DFT results

Formula  System  Functional  Remark  Result
bare TiN(100)  N atom (in C6H18N3Sn; bonded to 2 C and Sn) of reacted Sn(NMe2)4 (split into C6H18N3Sn (on Ti) and C2H6N (on Ti)), coverage 0.86 per nm²  PBEsol ΔSCF on r2SCAN+rVV10 geometries  its lab check passed, but had no case like this; other products may be lower; the hole is probably overscreened in this small cell; a charge-transfer final state, so the main line may lie higher  binding energy E_b of the nitrogen 1s level with respect to the Fermi energy after calibration to one experimental line 398.57 eV; XPS chemical shift of N 1s from the substrate component 1.14 eV
Si(100)-(2×1) with the dangling bond of every dimer atom saturated by one Cl  N atom (in C2H6N; bonded to 2 C, and to Si of the surface; N-C 1.46 Å, N-surface Si 1.71 Å) of reacted Sn(NMe2)4 (split into C4H12Cl2N2Sn (with Cl2 from the slab, with no bond to the surface) and 2 × C2H6N (on Si)), coverage 0.85 per nm²  PBEsol ΔSCF on r2SCAN+rVV10 geometries  its lab check passed, but had no case like this; other products may be lower  N 1s XPS binding energy referred to the vacuum level of the surface before adsorption and calibrated to a single measured peak 403.42 eV
bare RuAl(110)  N atom (in C8H24N4Ta; bonded to 2 C and Ta; N-C 1.45 Å, N-Ta 2.04 Å) of reacted Ta(NMe2)5 (split into C8H24N4Ta (on Al and Ru), C2H5N (on Al and Ru) and H (on Ru)), coverage 1.00 per nm²  RPBE ΔSCF on r2SCAN+rVV10 geometries  its lab check passed, but had no case like this; other products may be lower; the hole is probably overscreened in this small cell; a charge-transfer final state, so the main line may lie higher  binding energy E_b of the nitrogen 1s level with respect to the Fermi energy after calibration to one experimental line 398.30 eV
(2×2)-O/Ru(0001) (0.25 ML, hcp hollow)  N atom (bonded to 2 C and Mo; N-C 1.46 Å, N-Mo 1.96 Å) of intact adsorbed Mo(NMe2)4, coverage 0.99 per nm²  r2SCAN ΔSCF on r2SCAN+rVV10 geometries  its lab check passed, but had no case like this; partly dissociated, with a bond stretched by over 18%  binding energy E_b of the nitrogen 1s level with respect to the Fermi energy after calibration to one experimental line 398.14 eV
β-Si3N4(0001) slab terminated by 6.0 NH2 and 6.0 NH per square nanometer of surface  surface N atom (bonded to 2 Si, and to Hf of the adsorbate; 1.5 Å below the adsorbate-free surface's top heavy atom) beside the adsorbed product of the step N-H* + HfI4 → N-HfI3* + HI, coverage 0.67 per nm²  PBEsol ΔSCF on r2SCAN+rVV10 geometries  its lab check passed, but had no case like this; the product may have lower forms  N 1s XPS binding energy referred to the vacuum level of the surface before adsorption and calibrated to a single measured peak 400.10 eV; XPS chemical shift of N 1s from the substrate component -0.45 eV
p(2×2)-O/Ir(111) (0.25 ML, fcc hollow)  N atom (bonded to 3 H, and to Ir of the surface) of intact adsorbed NH3, coverage 0.98 per nm²  PBEsol ΔSCF on r2SCAN+rVV10 geometries  -  binding energy E_b of the nitrogen 1s level with respect to the Fermi energy after calibration to one experimental line 400.19 eV
OH-terminated m-HfO2(001) (7.6 bridging OH nm⁻²)  N atom (in C6H18N3Sn; bonded to 2 C and Sn; one of 2 alike) of the adsorbed product of the step O-H* + Sn(NMe2)4 → O-Sn(NMe2)3* + HNMe2, coverage 0.95 per nm²  PBEsol ΔSCF on r2SCAN+rVV10 geometries  its lab check passed, but had no case like this; the product may have lower forms  N 1s XPS binding energy referred to the vacuum level of the surface before adsorption and calibrated to a single measured peak 402.55 eV
amorphous Al2O3 surface with F at an areal density of 7.2 atoms/nm²  N atom (bonded to 3 Si, and to Al of the surface) of intact adsorbed trisilylamine, coverage 0.90 per nm²  HSE06 ΔSCF on r2SCAN+rVV10 geometries  its lab check passed, but had no case like this; one small patch, and a learned potential made the glass; the surface is metastable, as it has a lower form  N 1s XPS binding energy referred to the vacuum level of the surface before adsorption and calibrated to a single measured peak 405.35 eV
SiO2 over Si3N4  mean line of the regular N atoms inside the amorphous Si3N4 in a stack  HSE06 ΔSCF  one small model of the interface  E_B(N 1s) with respect to the VBM of a-Si3N4, calibrated with a single experimental peak 395.91 eV
a-HfO2 between two TiN(001) contacts  N atom (bonded to 1 Al at 2.06 Å and 4 Ti at 2.08 to 2.16 Å; bonded to the added Al; in the electrode's outer plane) at Al on Ti's site (0.3 Å outside the electrode's outer plane) in a stack  LAK ΔSCF on r2SCAN geometries  atoms' shifts narrowly missed their lab check; one small model of the interface; the stack has a lower, rebuilt form  binding energy of the nitrogen 1s core level from the Fermi energy, calibrated using one experimental line 396.41 eV; ΔBE of N 1s (reference: mean line inside the electrode, defect absent) -0.65 eV
a-SiO2 functionalized with OH at 4.1 groups/nm²  N atom (in C12H31MoN4; bonded to C and Mo; accepting an H bond from O; one of 2 alike) of reacted Mo(NtBu)2(NMe2)2 (turned into C12H31MoN4 (with H from the slab, on O)), coverage 0.34 per nm²  r2SCAN ΔSCF on r2SCAN+rVV10 geometries  its lab check passed, but had no case like this; one small patch, and a learned potential made the glass; the surface is metastable, as it has a lower form; other products may be lower  N 1s XPS binding energy referred to the vacuum level of the surface before adsorption and calibrated to a single measured peak 402.28 eV
GaN(10-10) with one NH2 adsorbed at each top-layer Ga site and one H at each top-layer N site  N atom (in C6H6N; bonded to H and C, and to Ga of the surface; accepting an H bond from N, donating an H bond to N) of the adsorbed product of the step NH2* + aniline → NHPh* + NH3, coverage 1.01 per nm²  r2SCAN ΔSCF on r2SCAN+rVV10 geometries  its lab check passed, but had no case like this; the product may have lower forms  N 1s XPS binding energy referred to the vacuum level of the surface before adsorption and calibrated to a single measured peak 401.99 eV; XPS chemical shift of N 1s from the substrate component 0.92 eV; N 1s CLS in the initial-state approximation, relative to the substrate peak -0.02 eV; core-hole screening contribution to the N 1s BE shift relative to the substrate signal 0.94 eV
uncovered (111) face of CoSi2 with a terminal silicon–cobalt–silicon trilayer  N atom (bonded to 2 C and Ti) of intact adsorbed Ti(NMe2)4, coverage 0.91 per nm²  r2SCAN ΔSCF on r2SCAN+rVV10 geometries  its lab check passed, but had no case like this; the hole is probably overscreened in this small cell  binding energy E_b of the nitrogen 1s level with respect to the Fermi energy after calibration to one experimental line 397.99 eV
TiN(111)–orthorhombic Hf0.5Zr0.5O2–TiN(111) sandwich structure with its oxygen content raised by 5.6 atoms/nm²  N atom (bonded to 4 Ti at 1.85 to 2.43 Å; 2.2 Å from the defect's centre; 0.4 Å into the electrode from the electrode's outer plane that the polarization points towards) at interstitial O (2.6 Å into the electrode from the electrode's outer plane that the polarization points towards) in a stack  PBEsol ΔSCF on r2SCAN geometries  atoms' shifts narrowly missed their lab check; one small model of the interface; the oxide has a head-to-head domain wall  binding energy of the nitrogen 1s core level from the Fermi energy, calibrated using one experimental line 396.50 eV; ΔBE of N 1s (reference: mean line inside the electrode, defect absent) -0.74 eV; initial-state contribution to the N 1s core-level shift relative to the mean line position inside the electrode without the defect -0.62 eV; screening term of ΔBE(N 1s) vs. avg. BE inside the electrode without the defect -0.12 eV
gaseous bis(tert-butylimido)bis(dimethylamido)molybdenum (Mo(NtBu)2(NMe2)2)  N atom (bonded to 2 C and Mo; one of 2 alike), isolated molecule  PBEsol ΔSCF on r2SCAN+rVV10 geometries  its lab check passed, but lacked some of these elements  N 1s binding energy (referenced to the vacuum level, calibrated to one measured line) 403.24 eV; nitrogen 1s core-electron binding energy shift (ΔCEBE) from N bonded to 3 H in gaseous NH3 -2.28 eV
amorphous InGaZnO4 with 6.9 OH per nm²  N atom (in C11H24N3Zr; bonded to H, 2 C and Zr; donating an H bond to O) of reacted ZrCp(NMe2)3 (turned into C11H24N3Zr (with H from the slab, on Ga and O)), coverage 0.86 per nm²  PBEsol ΔSCF on r2SCAN+rVV10 geometries  its lab check passed, but had no case like this; one small patch, and a learned potential made the glass; the surface is metastable, as it has a lower form; other products may be lower  N 1s XPS binding energy referred to the vacuum level of the surface before adsorption and calibrated to a single measured peak 404.62 eV